Calculated properties

crystal  space group  theory  result
Rb2RhNp3O12  P-1  r2SCAN  site moments (Rh) 0.50 μB
HfFeNi₄ intermetallic  F4̄3m, #216  r2SCAN  site moments (Hf) -0.18 μB; site moments (Fe) 3.23 μB; site moments (Ni) 0.42 μB
C₉H₁₂CuN₄O₆  P1̄, #2  r2SCAN+rVV10  site moments (Cu) 0.68 μB
titanium niobium sulfide (TiNb₃S₆)  P6₃22, #182  r2SCAN  site moments (Ti) 0.78 μB
molybdenum manganese boride (MoMn₂B₄)  Immm, #71  r2SCAN  site moments (Mo) -0.09 μB; site moments (Mn) 2.21 μB
francium neptunium sulfide (Fr₂Np₂S₅)  Cmce, #64  r2SCAN+rVV10  site moments (Np) 2.97 μB
VNi₄Ir intermetallic  C2/m, #12  r2SCAN  site moments (V) -0.39 μB; site moments (Ir) 0.29 μB
gadolinium manganese chloride (GdMnCl₆)  C2, #5  r2SCAN+U+rVV10  site moments (Gd) 6.93 μB; site moments (Mn) -3.77 μB
LaYIn₃ intermetallic  Cmcm, #63  r2SCAN  site moments (Y) 0.16 μB
calcium europium vanadium oxide (CaEuV₂O₆)  Pmn2₁, #31  r2SCAN+U  site moments (Eu) 6.32 μB
lithium calcium platinum oxide (Li₃Ca₂PtO₆)  C2/m, #12  r2SCAN  site moments (Pt) 0.36 μB
NaHg3F8  Pm-3m  r2SCAN  site moments (Hg) 0.10 μB; site moments (F) 0.09 μB
manganese titanium telluride (MnTi₂Te₆)  P3̄m1, #164  r2SCAN+rVV10  site moments (Mn) 3.53 μB; site moments (Ti) 0.05 μB
TlCu2(SeO3)2  P-1  r2SCAN  site moments (Cu) 0.37 μB
GdSiBO₅  P3₁, #144  r2SCAN  site moments (Gd) 6.88 μB
LaFeNi3Cu  P-6m2  r2SCAN  site moments (La) -0.11 μB; site moments (Fe) 2.94 μB; site moments (Ni) 0.46 μB
calcium yttrium antimonide (CaYSb)  I4/mmm, #139  r2SCAN+rVV10  site moments (Ca) 0.07 μB; site moments (Y) 0.18 μB
C₂₀H₂₂CuO₄  P1̄, #2  r2SCAN+rVV10  site moments (Cu) 0.68 μB
Fe3Co4Si  I4/mmm  r2SCAN  site moments (Co) 1.76 μB
Sr2NiCuN  P4/mmm  r2SCAN  site moments (Ni) 0.36 μB; site moments (N) 0.13 μB
CuSc2(P2O7)2  P21/c  r2SCAN  site moments (Cu) 0.70 μB
Ni₂Rh₄Cu₃ intermetallic  C2/m, #12  r2SCAN  site moments (Ni) 0.94 μB
niobium vanadium germanide (NbV₂Ge₆)  C222, #21  r2SCAN  site moments (V) 0.51 μB
barium magnesium tantalum oxide (Ba₂MgTaO₆)  Fm3̄m, #225  r2SCAN  site moments (O) 0.17 μB